First-principles data

Within DFT-PBEsol, monoclinic K$_2$CoI$_4$ (space group No. 11) (+1.6% (001) biaxial strain, out-of-plane dimension fixed) is found to have a magnetization M of 0.43 μB per atom. cubic Na$_3$CrO$_3$ (space group No. 198) was studied in DFT-r2SCAN, where its magnetization M equals 0.43 μB per atom. Within DFT (LDA), hexagonal PdNi$_2$ (space group No. 194) (P = 7.5 GPa) is found to have a magnetization M of 0.42 μB per atom. monoclinic MnV$_2$O$_6$ (space group No. 12) was studied in DFT (LDA), where its magnetization M equals 0.56 μB per atom.